Computed values

Crystal  Space group  System  Theory  Remark  Result
Li5NCl2  R-3m  (11-20) surface, 9.0 Å film  r2SCAN+D3(BJ)  -  ionization potential 3.5 eV
intermetallic CoFe  -  slab cut parallel to the (010) plane, about 8 Å thick ({110} on the underlying cubic axes)  DFT (PBEsol)  -  net moment 2.2 μB per atom
intermetallic Hf$_{2}$Ti$_{7}$  #38  (010) face, 13.6 Å film  DFT (LDA)  -  work function 4.5 eV
tungsten manganese arsenide WMnAs  #129  (100) face, 7.5 Å film  DFT (PBE)  doubtful  calculated band gap 0.0 eV
Cu$_{3}$Ni$_{3}$Se$_{5}$S  #156  -  DFT (PBE)  doubtful: it includes the strain energy of another functional's geometry  energy of mixing from CuNiS2 and CuNiSe2 in the P3m1 structure -0.495 meV/atom
WMoTe4  Cm  -  PET-OMat-S+D3(BJ) (machine-learned potential)  -  lowest optical phonon at the zone centre (negative if imaginary) 75.18 cm⁻¹
Al2PSb  P3m1  -  MACE-MPA-0 (machine-learned potential)  -  volume 25 Å³ per atom
NbMoCN  #156  neutral niobium-on-molybdenum antisite, 36-atom cell  DFT (PBE)  -  mean outward shift of the defect site's first shell of neighbours 0.016 Å; largest shift of a host atom 0.029 Å
strontium lanthanum iodide SrLaI$_{4}$  -  slab cut parallel to the (001) plane, about 9 Å thick, with Se for the outermost I  DFT (PBE)  -  work function 3.5 eV
CuAg3O2  R-3m  -  DFT (LDA)  -  energy of formation -0.2 eV per atom
cubic Sc2O3  Ia-3  neutral Sc vacancy (site 1 of 2), 40-atom cell  DFT (PBEsol)  -  net spin moment of the cell 3 μB; largest spin moment on one atom 0.425 μB
lime (CaO)  -  (001) face, 14.3 Å film  DFT (PBEsol)  -  mean distance to the nearest neighbour 2.355 Å; distance between the film's outermost nuclei 11.88 Å; shortest distance between two atoms 2.335 Å